Q: What does DFT-r2SCAN give for MoW3GeSi7 (No. 8) (biaxially strained by -1.2% in the (001) plane)?
A: The a-axis length is 8.383 Å, the unit-cell parameter b is 3.188 Å, the lattice constant c is 12.52 Å, the theoretical density is 9.486 g/cm³, the avg. NN distance rNN is 2.574 Å and the shortest center-to-vertex distance in the Ge coordination polyhedron is 2.578 Å.